Compound; Symmetry; System; Theory; Remark; Result; experiment
Au3AgSn3; Cm; -1% biaxial strain in the (100) plane; SevenNet-l3i5 (machine-learned potential); -; atomic volume 23.0 Å³ per atom; -
Zr2N2Te; Immm, no. 71; -; r²SCAN; -; "hole conductivity effective mass (directional harmonic mean) 0.690 m0; median energy of optical transitions 4.316 eV"; -
FeSr2BaO5; Immm, no. 71; spins ferromagnetic; WC; -; "DOS within ~0.2 eV of E_F 0.400 states/eV per atom; spin polarisation in the vicinity of the Fermi level -87.97 %"; -
GaAl3P3Bi; R3m; -; GFN1-xTB (tight binding); -; "c44 22.35 GPa; Hill-averaged Poisson ratio 0.309; speed of sound (longitudinal, polycrystalline) 4.902 km s⁻¹; v_t (polycrystal) 2.579 km s⁻¹; Debye characteristic temperature from elastic data 293.9 K"; -
YRbS2; R-3m, no. 166; +1.2% shear strain between [11-20] and [0001]; GGA-PBEsol; without LO-TO splitting; maximum zone-center phonon frequency (no LO-TO splitting) 269 cm^-1; -
ZnCN2; R-3m, no. 166; +1% uniaxial strain along [1-100]; r2SCAN+rVV10; -; average transverse strain -0.247 %; -
InWOBr4; C2/m, no. 12; -3% biaxial strain in the (100) plane; r2SCAN+rVV10; -; calculated bandgap 0.00 eV; -
Co2NiGa3; P4/mmm; -1.5% biaxial strain in the (001) plane; LAK; -; DOS within ~0.2 eV of E_F 0.307 states/eV per atom; -
BiSc3SeS5; P2_1/m, no. 11; -; HSE06; -; calculated bandgap 2.34 eV; -
Rh3IrCaSr; R3m, no. 160; +3% biaxial strain in the (11-20) plane, other dimensions held; r²SCAN; -; "average nearest-neighbor distance 2.865 angstrom; distance from calcium to the closest atom in its first coordination shell 3.177 angstrom; longest Ca–neighbour distance in the first coordination sphere 3.389 angstrom"; -
PdAu6Ga; I4/mmm; -; GGA-PBEsol; -; "DOS within ~0.2 eV of E_F 0.303 states/eV per atom; modulus of rigidity (Hill average) 30.37 GPa; Young's modulus E in the Hill approximation 85.90 GPa; c11 197.8 GPa; c12 167.6 GPa; c13 149.4 GPa"; -
AlHg2AuSe4; I-42m, no. 121; -; PET-OMat-S (machine-learned potential); -; "modulus of rigidity (Hill average) 16.52 GPa; Young's modulus E in the Hill approximation 44.53 GPa; c11 62.75 GPa; c12 42.14 GPa; c13 42.27 GPa; c33 60.03 GPa"; -
V2GaS4; I41/amd; -; PET-OMat-S (machine-learned potential); -; enthalpy of formation -0.81 eV per atom; -
In2AlSe4; I-42m; -; r²SCAN; -; DOS within ~0.4 eV of E_F 0.291 states/eV per atom; -
Co6Nb4Ta3; R-3m, no. 166; -; MACE-MPA-0 (machine-learned potential); -; K_0 236 GPa; -
Zr3MgC2; P6_3/mmc, no. 194; -; LDA; -; DOS within ~0.4 eV of E_F 0.573 states/eV per atom; -
NiS2O7; P-1; -; PET-OMat-S (machine-learned potential); without LO-TO splitting; maximum zone-center phonon frequency (no LO-TO splitting) 1284 cm^-1; -
AuCu3-type Al3U; -; +0.75% uniaxial strain along [001]; GGA-PBEsol; not the ground state; "DOS within ~0.2 eV of E_F 1.439 states/eV per atom; spin polarisation in the vicinity of the Fermi level 48.26 %; highest spin moment of any atom 1.759 μB; elastic strain energy 0.494 meV atom⁻¹; uniaxial stress (tension positive) 1.081 GPa"; -
BiMgRbCl6; P312, no. 149; at 1.5 GPa; HSE06+BSE; -; median energy of optical transitions 7.651 eV; -
Zn2Au5Cd; I4/mmm, no. 139; -; LDA (VWN); -; DOS within ~0.2 eV of E_F 0.310 states/eV per atom; -
VNbNa2S4; P-6m2, no. 187; -; r2SCAN0; -; calculated bandgap 1.36 eV; -
cinnabar (HgS); P3_221, no. 154; +4.5% shear strain between [1-100] and [11-20]; SCAN0; -; calculated minimum direct energy gap 3.406 eV; unstrained HgS (hexagonal, P3121): band gap = 2.0 eV (300 K)
Ni3Ca2P; R-3m, no. 166; -; PET-OMat-S (machine-learned potential); without LO-TO splitting; maximum zone-center phonon frequency (no LO-TO splitting) 251 cm^-1; -
CaBi2TiO6; R3; at 16 GPa; GGA-PBEsol; -; electron effective mass 0.99 m0; -